Relaxed structures from a DFT study of these cases:
- the reaction La(acnac)2* + F* + Hacnac(g) → La(acnac)3* + HF(g) (acnac = 4-iminopent-2-en-2-olate) at a top La atom (originally bonded to 9 F) on LaF3(0001)
- the reaction La(acnac)3* → La vacancy + La(acnac)3(g) (acnac = 4-iminopent-2-en-2-olate) at a top La atom (originally bonded to 9 F) on LaF3(0001)
- the reaction La* + 3 F* → La vacancy + LaF3(g) at a top La atom (originally bonded to 9 F) on LaF3(0001)
- the reaction La* + 3 F* + 3 Hacnac(g) → La vacancy + La(acnac)3(g) + 3 HF(g) (acnac = 4-iminopent-2-en-2-olate) at a top La atom (originally bonded to 9 F) on LaF3(0001)
- the etch reaction LaF3(s) + 3 Hacnac(g) → La(acnac)3(g) + 3 HF(g) (acnac = 4-iminopent-2-en-2-olate) of bulk LaF3 (P-3c1)
- a top La atom (originally bonded to 9 F) carrying 2 acnac (the surface has 2 F fewer; acnac = 4-iminopent-2-en-2-olate) on LaF3(0001)
- a top La atom (originally bonded to 9 F) carrying 3 acnac (the surface has 3 F fewer; acnac = 4-iminopent-2-en-2-olate) on LaF3(0001)

They can include metastable forms and reference structures, such as a clean host or a free molecule. Learned potentials proposed many of the starting structures, and made any amorphous part.

A slab (C15F78H24La27N3O3), relaxed in r2SCAN+rVV10 with the first 24 atoms held:
150
Lattice="12.3864 0 0 6.1932 10.727 0 0 0 30" pbc="T T F"
F 9.851 0.834 6.003
F 6.738 0.966 6.004
F 1.99 1.778 6.003
F 3.66 4.408 6.004
F 12.938 4.535 6
F 8.18 5.353 6.004
F 9.845 7.982 6
F 6.738 8.114 6.003
F 14.376 8.937 6
F 10.323 3.577 6.57
F 16.513 7.152 6.57
F 10.322 10.725 6.57
F 0 0 7.025
F 6.193 3.575 7.03
F 12.386 7.151 7.018
La 8.314 2.275 7.205
La 4.007 2.389 7.205
La 12.455 2.486 7.204
La 14.505 5.848 7.205
La 10.198 5.968 7.205
La 6.259 6.062 7.205
La 8.312 9.424 7.204
La 16.392 9.543 7.204
La 12.455 9.638 7.205
F 8.261 0 8.04
F 2.067 3.579 8.034
F 8.253 7.152 8.046
F 2.317 0.947 8.42
F 5.852 1.11 8.426
F 10.423 1.54 8.404
F 8.506 4.506 8.405
F 12.041 4.684 8.383
F 4.225 5.095 8.421
F 14.679 8.09 8.409
F 5.849 8.263 8.377
F 10.429 8.684 8.388
F 8.034 2.239 9.591
F 12.619 2.271 9.596
F 4.14 2.645 9.646
F 6.411 5.814 9.587
F 14.233 5.82 9.614
F 10.329 6.207 9.585
F 8.031 9.427 9.599
F 12.608 9.427 9.626
F 16.52 9.797 9.592
F 4.135 0.023 10.309
F 4.127 7.142 10.292
F 10.297 3.566 10.371
La 10.308 1.215 10.813
La 12.347 4.737 10.788
La 8.272 4.77 10.817
La 6.164 8.323 10.787
La 14.472 8.303 10.836
La 10.333 8.398 10.822
La 2.107 1.161 10.877
La 6.159 1.184 10.858
La 4.159 4.81 10.859
F 8.252 7.169 11.044
F 12.406 7.154 11.005
F 12.376 0.011 11.074
F 2.085 3.584 11.094
F 6.188 3.566 11.095
F 14.457 10.697 11.128
F 8.466 2.381 12.042
F 12.159 2.573 12.044
F 10.162 5.695 12.049
F 16.417 9.156 12.036
F 14.878 6.082 12.113
F 5.975 6.198 12.05
F 8.682 9.63 12.094
F 12.144 9.918 12.131
F 4.059 1.989 12.185
F 12.529 5.383 13.078
F 10.86 8.023 13.116
F 6.288 8.842 13.104
F 7.74 4.512 13.195
F 10.379 0.93 13.277
F 1.614 1.004 13.329
F 4.634 4.354 13.41
F 14.209 8.399 13.383
F 6.262 1.505 13.694
F 10.378 3.681 13.689
F 14.36 3.518 13.875
F 4.214 6.931 13.923
F 3.951 0.021 14.138
F 8.287 7.152 14.085
La 12.275 2.35 14.422
La 8.437 2.496 14.424
La 10.505 6.049 14.426
La 16.498 9.306 14.398
La 6.295 5.896 14.525
La 14.448 5.915 14.492
La 4.023 2.38 14.633
La 8.096 9.56 14.586
La 12.21 9.61 14.618
F 8.308 0.029 14.786
F 12.118 -0.001 15.057
F 12.557 7.207 15.143
F 12.301 4.583 15.457
F 8.784 4.86 15.548
F 6.067 8.147 15.453
F 10.191 8.369 15.493
O 6.391 3.576 15.736
F 10.328 2.061 15.772
F 3.306 4.373 15.834
F 15.311 7.824 15.897
O 1.871 1.33 16.036
O 5.133 0.756 16.339
H 7.483 1.444 16.829
N 5.26 6.065 16.852
H 4.587 6.826 16.928
H 13.843 8.591 16.907
N 13.107 9.294 16.945
C 6.716 3.469 17.017
N 8.134 9.272 17.09
C 1.283 1.474 17.197
H 8.714 2.701 17.171
H 14.085 3.58 17.202
H 12.368 3.2 17.299
H 8.379 8.307 17.305
C 7.687 2.374 17.371
C 5.019 0.753 17.63
H 3.938 2.642 17.603
C 13.362 2.887 17.631
C 5.404 5.402 17.946
C 6.27 4.264 18.034
C 0.91 0.471 18.066
C 7.466 9.821 18.055
C 12.777 9.597 18.164
C 4.143 1.802 18.268
H 7.642 2.13 18.43
C 11.833 10.6 18.495
H 3.194 1.347 18.554
H 13.371 2.971 18.717
H 12.775 0.806 18.954
H 6.549 3.952 19.033
H 14.12 8.12 18.982
H 4.133 6.722 19.08
H 4.609 2.198 19.17
C 4.668 5.781 19.203
H 7.404 7.994 19.2
C 13.436 8.895 19.327
C 7.066 9.028 19.273
H 5.977 9.032 19.37
H 5.44 0.022 19.55
H 3.949 4.996 19.457
H 13.989 9.608 19.943
H 5.358 5.868 20.045
H 12.68 8.437 19.969
H 7.471 9.476 20.183

A slab (C15F78H24La27N3O3), relaxed in r2SCAN+rVV10 with the first 24 atoms held:
150
Lattice="12.3864 0 0 6.1932 10.727 0 0 0 30" pbc="T T F"
F 9.851 0.834 6.003
F 6.738 0.966 6.004
F 1.99 1.778 6.003
F 3.66 4.408 6.004
F 12.938 4.535 6
F 8.18 5.353 6.004
F 9.845 7.982 6
F 6.738 8.114 6.003
F 14.376 8.937 6
F 10.323 3.577 6.57
F 16.513 7.152 6.57
F 10.322 10.725 6.57
F 0 0 7.025
F 6.193 3.575 7.03
F 12.386 7.151 7.018
La 8.314 2.275 7.205
La 4.007 2.389 7.205
La 12.455 2.486 7.204
La 14.505 5.848 7.205
La 10.198 5.968 7.205
La 6.259 6.062 7.205
La 8.312 9.424 7.204
La 16.392 9.543 7.204
La 12.455 9.638 7.205
F 8.26 -0.001 8.04
F 2.067 3.579 8.034
F 8.253 7.152 8.047
F 2.314 0.945 8.42
F 5.852 1.113 8.427
F 10.425 1.537 8.405
F 8.504 4.504 8.406
F 12.042 4.687 8.383
F 4.228 5.094 8.422
F 14.676 8.087 8.409
F 5.848 8.266 8.378
F 10.432 8.682 8.389
F 8.037 2.233 9.591
F 12.621 2.277 9.597
F 4.135 2.645 9.647
F 6.414 5.818 9.588
F 14.238 5.816 9.617
F 10.326 6.206 9.586
F 8.036 9.421 9.601
F 12.61 9.432 9.629
F 16.508 9.795 9.594
F 4.136 0.024 10.309
F 4.128 7.141 10.294
F 10.296 3.564 10.37
La 10.304 1.214 10.813
La 12.346 4.735 10.788
La 8.273 4.77 10.818
La 6.166 8.321 10.79
La 14.475 8.303 10.835
La 10.333 8.399 10.822
La 2.106 1.161 10.879
La 6.159 1.184 10.858
La 4.157 4.81 10.858
F 12.407 7.153 11.003
F 12.374 0.01 11.066
F 2.084 3.583 11.105
F 6.188 3.566 11.093
F 8.254 7.167 11.055
F 14.455 10.696 11.14
F 8.464 2.385 12.04
F 12.155 2.57 12.044
F 10.166 5.688 12.05
F 16.42 9.156 12.038
F 14.88 6.083 12.116
F 5.975 6.196 12.051
F 8.685 9.632 12.095
F 12.137 9.921 12.135
F 4.062 1.99 12.186
F 12.534 5.375 13.08
F 10.862 8.018 13.116
F 6.291 8.841 13.102
F 7.743 4.513 13.199
F 10.371 0.931 13.28
F 1.607 1.002 13.325
F 4.633 4.357 13.414
F 14.209 8.402 13.383
F 6.264 1.508 13.697
F 10.381 3.679 13.69
F 14.363 3.511 13.884
F 4.214 6.932 13.925
F 3.951 0.023 14.141
F 8.291 7.152 14.097
La 12.276 2.35 14.422
La 8.44 2.496 14.425
La 10.509 6.046 14.426
La 16.493 9.306 14.399
La 6.296 5.9 14.523
La 14.452 5.912 14.494
La 4.031 2.38 14.633
La 8.094 9.563 14.592
La 12.21 9.608 14.618
F 8.304 0.03 14.796
F 12.112 0.001 15.06
F 12.56 7.203 15.143
F 12.303 4.579 15.461
F 6.064 8.151 15.454
F 10.201 8.372 15.493
F 8.793 4.855 15.552
O 6.394 3.578 15.739
F 10.329 2.062 15.776
F 3.304 4.367 15.841
F 15.305 7.822 15.897
O 1.878 1.291 16.036
O 5.138 0.758 16.339
H 7.479 1.448 16.831
N 5.258 6.067 16.848
H 4.585 6.828 16.927
H 13.822 8.576 16.92
C 6.728 3.478 17.018
N 13.09 9.284 16.953
N 8.15 9.235 17.091
C 1.3 1.437 17.201
H 8.719 2.693 17.176
H 14.048 3.554 17.165
H 12.341 3.128 17.296
H 8.423 8.278 17.304
C 7.689 2.375 17.374
C 5.018 0.759 17.629
H 3.948 2.656 17.587
C 13.35 2.849 17.616
C 5.427 5.42 17.948
C 6.297 4.285 18.034
C 0.966 0.44 18.093
C 7.541 9.795 18.086
C 12.752 9.585 18.17
C 4.161 1.828 18.263
H 7.64 2.132 18.433
C 11.811 10.595 18.496
H 3.216 1.386 18.58
H 13.372 2.953 18.7
H 0.464 0.779 18.991
H 6.589 3.981 19.031
H 14.084 8.104 18.999
H 4.651 2.238 19.146
H 4.214 6.774 19.105
C 4.711 5.81 19.212
H 7.469 7.967 19.227
C 13.391 8.874 19.339
C 7.255 9.028 19.352
H 5.414 0.018 19.55
H 3.96 5.052 19.453
H 6.208 9.147 19.638
H 12.624 8.407 19.962
H 13.929 9.583 19.972
H 5.403 5.854 20.056
H 7.86 9.416 20.175

A slab (C15F78H24La27N3O3), relaxed in r2SCAN+rVV10 with the first 24 atoms held:
150
Lattice="12.3864 0 0 6.1932 10.727 0 0 0 30" pbc="T T F"
F 9.851 0.834 6.003
F 6.738 0.966 6.004
F 1.99 1.778 6.003
F 3.66 4.408 6.004
F 12.938 4.535 6
F 8.18 5.353 6.004
F 9.845 7.982 6
F 6.738 8.114 6.003
F 14.376 8.937 6
F 10.323 3.577 6.57
F 16.513 7.152 6.57
F 10.322 10.725 6.57
F 0 0 7.025
F 6.193 3.575 7.03
F 12.386 7.151 7.018
La 8.314 2.275 7.205
La 4.007 2.389 7.205
La 12.455 2.486 7.204
La 14.505 5.848 7.205
La 10.198 5.968 7.205
La 6.259 6.062 7.205
La 8.312 9.424 7.204
La 16.392 9.543 7.204
La 12.455 9.638 7.205
F 2.068 3.579 8.033
F 8.253 7.151 8.046
F 14.453 10.726 8.039
F 2.313 0.945 8.42
F 5.852 1.114 8.426
F 10.427 1.537 8.404
F 8.503 4.503 8.407
F 12.041 4.688 8.383
F 4.229 5.093 8.422
F 14.675 8.087 8.408
F 5.848 8.267 8.378
F 10.433 8.682 8.389
F 8.04 2.229 9.591
F 12.622 2.281 9.597
F 4.132 2.644 9.648
F 6.415 5.822 9.588
F 14.237 5.816 9.616
F 10.325 6.206 9.587
F 8.038 9.42 9.6
F 12.611 9.433 9.629
F 16.505 9.794 9.593
F 4.136 0.024 10.308
F 4.128 7.14 10.293
F 10.295 3.565 10.371
La 10.303 1.214 10.812
La 12.346 4.736 10.789
La 8.273 4.773 10.82
La 6.167 8.32 10.789
La 14.476 8.303 10.834
La 10.333 8.4 10.823
La 2.107 1.161 10.879
La 6.16 1.183 10.857
La 4.157 4.809 10.859
F 12.408 7.154 11.005
F 12.374 0.011 11.059
F 2.085 3.584 11.109
F 6.189 3.566 11.086
F 8.255 7.17 11.057
F 14.455 10.695 11.144
F 8.463 2.385 12.04
F 12.156 2.571 12.043
F 16.421 9.155 12.036
F 10.165 5.691 12.05
F 14.878 6.083 12.115
F 5.977 6.197 12.051
F 8.686 9.635 12.094
F 12.136 9.92 12.136
F 4.063 1.988 12.187
F 12.531 5.374 13.081
F 10.857 8.019 13.12
F 6.293 8.848 13.1
F 7.74 4.513 13.2
F 10.375 0.929 13.277
F 1.608 1.004 13.325
F 4.639 4.352 13.405
F 14.209 8.398 13.385
F 6.263 1.506 13.7
F 10.378 3.679 13.689
F 14.364 3.516 13.894
F 4.215 6.931 13.919
F 3.95 0.026 14.142
F 8.286 7.151 14.101
La 12.274 2.352 14.42
La 8.44 2.494 14.425
La 10.505 6.047 14.429
La 16.498 9.307 14.396
La 6.292 5.895 14.528
La 14.451 5.919 14.491
La 4.033 2.383 14.636
La 8.097 9.564 14.591
La 12.208 9.609 14.619
F 8.307 0.029 14.79
F 12.118 0.002 15.058
F 12.556 7.204 15.145
F 6.058 8.149 15.448
F 12.295 4.579 15.463
F 10.193 8.376 15.498
F 8.79 4.853 15.553
O 6.394 3.572 15.74
F 10.33 2.058 15.773
F 3.333 4.39 15.83
F 15.315 7.82 15.896
O 1.884 1.317 16.034
O 5.139 0.75 16.343
H 7.49 1.436 16.824
N 5.29 6.07 16.868
H 4.621 6.835 16.946
H 13.85 8.589 16.903
N 13.111 9.29 16.944
C 6.722 3.46 17.02
N 8.108 9.261 17.093
C 1.294 1.472 17.192
H 8.719 2.692 17.171
H 14.094 3.58 17.161
H 12.381 3.196 17.325
H 8.335 8.293 17.308
C 7.692 2.364 17.37
C 5.026 0.747 17.633
H 3.942 2.634 17.608
C 13.389 2.89 17.622
C 6.278 4.252 18.041
C 5.42 5.396 17.958
C 0.907 0.476 18.063
C 7.444 9.821 18.054
C 12.788 9.594 18.165
C 4.146 1.793 18.272
H 7.647 2.116 18.428
C 11.842 10.596 18.498
H 3.196 1.333 18.552
H 13.439 2.984 18.707
H 12.771 0.819 18.948
H 6.557 3.934 19.038
H 14.169 8.152 18.981
H 4.19 6.737 19.113
H 4.606 2.186 19.177
C 4.672 5.764 19.21
H 7.25 7.976 19.154
C 13.448 8.892 19.327
C 7.043 9.039 19.279
H 3.905 5.01 19.408
H 5.976 9.169 19.474
H 5.451 0.018 19.553
H 12.694 8.389 19.938
H 13.957 9.611 19.974
H 5.339 5.777 20.075
H 7.577 9.405 20.16

A slab (C15F78H24La27N3O3), relaxed in r2SCAN+rVV10 with the first 24 atoms held:
150
Lattice="12.3864 0 0 6.1932 10.727 0 0 0 30" pbc="T T F"
F 9.851 0.834 6.003
F 6.738 0.966 6.004
F 1.99 1.778 6.003
F 3.66 4.408 6.004
F 12.938 4.535 6
F 8.18 5.353 6.004
F 9.845 7.982 6
F 6.738 8.114 6.003
F 14.376 8.937 6
F 10.323 3.577 6.57
F 16.513 7.152 6.57
F 10.322 10.725 6.57
F 0 0 7.025
F 6.193 3.575 7.03
F 12.386 7.151 7.018
La 8.314 2.275 7.205
La 4.007 2.389 7.205
La 12.455 2.486 7.204
La 14.505 5.848 7.205
La 10.198 5.968 7.205
La 6.259 6.062 7.205
La 8.312 9.424 7.204
La 16.392 9.543 7.204
La 12.455 9.638 7.205
F 8.26 -0.001 8.04
F 2.067 3.579 8.034
F 8.253 7.152 8.046
F 2.315 0.946 8.421
F 5.852 1.112 8.426
F 10.425 1.538 8.405
F 8.504 4.505 8.405
F 12.041 4.686 8.383
F 4.228 5.094 8.422
F 14.676 8.088 8.409
F 5.848 8.266 8.377
F 10.431 8.683 8.389
F 8.036 2.235 9.591
F 12.621 2.276 9.597
F 4.138 2.644 9.648
F 6.414 5.819 9.588
F 14.237 5.817 9.615
F 10.325 6.206 9.585
F 8.036 9.423 9.601
F 12.609 9.432 9.628
F 16.512 9.795 9.593
F 4.135 0.024 10.309
F 4.128 7.142 10.293
F 10.297 3.565 10.37
La 10.306 1.214 10.814
La 12.348 4.736 10.788
La 8.274 4.771 10.817
La 6.165 8.321 10.788
La 14.475 8.304 10.836
La 10.333 8.399 10.822
La 2.107 1.161 10.879
La 6.159 1.184 10.856
La 4.158 4.81 10.86
F 12.408 7.154 11
F 12.376 0.011 11.066
F 2.085 3.584 11.101
F 6.189 3.567 11.093
F 8.253 7.169 11.052
F 14.456 10.698 11.135
F 8.467 2.384 12.041
F 12.156 2.572 12.045
F 10.166 5.691 12.049
F 16.42 9.159 12.036
F 14.88 6.083 12.115
F 5.976 6.197 12.05
F 8.686 9.63 12.097
F 12.14 9.923 12.135
F 4.062 1.992 12.188
F 12.534 5.377 13.079
F 10.869 8.018 13.115
F 6.291 8.842 13.102
F 7.741 4.512 13.195
F 10.374 0.931 13.279
F 1.605 0.999 13.325
F 4.628 4.362 13.416
F 14.21 8.404 13.38
F 6.265 1.509 13.698
F 10.379 3.682 13.693
F 14.363 3.51 13.881
F 4.217 6.935 13.924
F 3.951 0.025 14.143
F 8.295 7.157 14.088
La 12.276 2.351 14.423
La 8.439 2.496 14.424
La 10.511 6.049 14.427
La 16.496 9.307 14.398
La 6.302 5.903 14.522
La 14.455 5.91 14.494
La 4.033 2.383 14.637
La 8.094 9.565 14.591
La 12.211 9.609 14.618
F 8.307 0.031 14.793
F 12.112 0.001 15.061
F 12.565 7.203 15.141
F 12.304 4.581 15.461
F 8.783 4.866 15.548
F 6.07 8.151 15.452
F 10.205 8.368 15.492
O 6.389 3.58 15.736
F 10.328 2.064 15.776
F 3.296 4.362 15.846
F 15.307 7.823 15.895
O 1.874 1.299 16.036
O 5.139 0.758 16.341
H 7.48 1.453 16.833
N 5.25 6.068 16.84
H 4.578 6.83 16.916
H 13.831 8.581 16.914
C 6.719 3.481 17.017
N 13.098 9.288 16.95
N 8.16 9.245 17.09
C 1.295 1.442 17.201
H 8.714 2.707 17.172
H 14.049 3.558 17.179
H 12.34 3.137 17.294
H 8.439 8.29 17.303
C 7.686 2.384 17.374
C 5.021 0.758 17.631
H 3.945 2.651 17.595
C 13.346 2.853 17.621
C 5.412 5.42 17.941
C 6.281 4.285 18.031
C 0.958 0.442 18.089
C 7.537 9.799 18.081
C 12.764 9.589 18.168
C 4.158 1.819 18.267
H 7.642 2.142 18.433
C 11.823 10.598 18.497
H 3.212 1.371 18.575
H 13.359 2.951 18.706
H 0.451 0.778 18.986
H 6.568 3.981 19.03
H 14.135 8.141 18.991
H 4.188 6.773 19.086
H 4.64 2.226 19.155
C 4.691 5.813 19.201
H 7.406 7.957 19.193
C 13.404 8.873 19.333
C 7.246 9.025 19.342
H 3.946 5.051 19.448
H 5.429 0.021 19.551
H 6.213 9.188 19.658
H 12.641 8.358 19.921
H 5.383 5.87 20.045
H 13.897 9.584 20.001
H 7.89 9.369 20.154

A slab (C15F78H24La27N3O3), relaxed in r2SCAN+rVV10 with the first 24 atoms held:
150
Lattice="12.3864 0 0 6.1932 10.727 0 0 0 30" pbc="T T F"
F 9.851 0.834 6.003
F 6.738 0.966 6.004
F 1.99 1.778 6.003
F 3.66 4.408 6.004
F 12.938 4.535 6
F 8.18 5.353 6.004
F 9.845 7.982 6
F 6.738 8.114 6.003
F 14.376 8.937 6
F 10.323 3.577 6.57
F 16.513 7.152 6.57
F 10.322 10.725 6.57
F 0 0 7.025
F 6.193 3.575 7.03
F 12.386 7.151 7.018
La 8.314 2.275 7.205
La 4.007 2.389 7.205
La 12.455 2.486 7.204
La 14.505 5.848 7.205
La 10.198 5.968 7.205
La 6.259 6.062 7.205
La 8.312 9.424 7.204
La 16.392 9.543 7.204
La 12.455 9.638 7.205
F 14.455 3.589 8.014
F 8.267 7.145 8.016
F 14.44 10.719 8.02
F 2.254 0.914 8.433
F 5.842 1.145 8.427
F 10.472 1.511 8.398
F 8.502 4.481 8.437
F 12.031 4.72 8.399
F 4.26 5.103 8.425
F 14.649 8.056 8.391
F 5.848 8.313 8.401
F 10.465 8.667 8.376
F 8.109 2.133 9.574
F 12.672 2.404 9.612
F 3.996 2.651 9.61
F 14.254 5.77 9.637
F 6.499 5.943 9.574
F 10.283 6.222 9.621
F 8.129 9.277 9.612
F 12.619 9.443 9.64
F 16.364 9.773 9.589
F 4.113 0.035 10.284
F 4.153 7.146 10.304
F 10.297 3.544 10.398
La 6.166 1.191 10.833
La 10.275 1.188 10.804
La 12.337 4.72 10.826
La 4.12 4.799 10.846
La 6.212 8.278 10.839
La 14.52 8.321 10.801
La 10.303 8.427 10.804
F 6.192 10.709 10.834
La 2.102 1.209 10.9
F 6.178 3.584 10.854
La 8.274 4.786 10.864
F 12.409 7.16 11.09
F 14.404 10.692 11.226
F 14.458 3.604 11.337
F 8.303 7.147 11.266
F 8.312 2.553 12.004
F 5.934 6.02 11.992
F 16.578 9.243 12.041
F 4.204 2.024 12.066
F 12.173 2.38 12.061
F 10.29 5.595 12.082
F 14.845 6.156 12.101
F 8.521 9.777 12.104
F 11.995 9.883 12.123
F 9.903 0.914 13.14
F 10.558 8 13.133
F 12.673 4.975 13.206
F 6.58 8.225 13.192
F 14.163 8.535 13.238
F 2.015 1.502 13.436
F 4.45 4.376 13.37
F 7.858 4.729 13.375
F 6.293 1.516 13.611
F 10.412 3.547 13.63
F 16.551 7.235 13.788
F 12.257 0.043 13.95
F 10.121 10.68 14.079
La 8.448 2.491 14.419
La 16.361 9.58 14.423
La 12.4 2.463 14.458
La 10.427 5.906 14.475
La 14.565 6.086 14.472
La 12.172 9.496 14.456
La 4.147 2.297 14.591
La 6.091 6.035 14.552
La 8.052 9.512 14.637
F 8.277 7.05 14.811
F 2.118 3.67 14.872
F 8.068 0.027 14.972
F 12.503 7.145 14.959
F 10.431 1.484 15.555
F 10.378 8.406 15.573
F 5.799 8.623 15.563
F 9.178 4.396 15.736
F 12.015 4.547 15.652
F 4.002 5.42 15.731
F 14.956 8.125 15.727
O 6.526 3.672 15.773
O 1.29 0.851 16.095
O 5.26 0.533 16.164
H 7.367 1.379 16.692
N 3.767 2.787 17.029
C 6.875 3.475 17.028
N 6.289 6.421 17.043
H 3.373 3.722 17.099
N 8.301 9.024 17.119
H 8.728 2.421 17.201
H 13.351 3.187 17.249
H 6.038 7.39 17.228
H 8.766 8.126 17.226
C 7.657 2.217 17.326
H 11.764 2.412 17.331
C 5.242 0.249 17.431
C 1.03 1.043 17.359
H 11.63 8.851 17.41
H 13.178 9.72 17.414
C 12.793 2.366 17.706
C 12.159 9.717 17.823
C 6.672 4.312 18.095
C 6.3 5.688 18.107
C 3.995 2.272 18.2
C 8.068 9.592 18.259
C 1.273 0.151 18.376
C 4.652 1.025 18.401
H 7.524 1.903 18.358
H 12.752 2.53 18.782
H 12.228 9.595 18.903
H 6.922 3.891 19.061
H 3.097 3.948 19.22
H 1.038 0.485 19.379
H 4.743 0.684 19.424
H 5.847 7.356 19.398
H 8.694 7.869 19.396
C 3.58 2.999 19.452
C 5.972 6.275 19.456
C 8.474 8.926 19.548
H 5.044 5.836 19.831
H 9.372 9.417 19.934
H 2.888 2.381 20.029
H 4.452 3.19 20.083
H 6.752 6.043 20.185
H 7.699 9.026 20.309
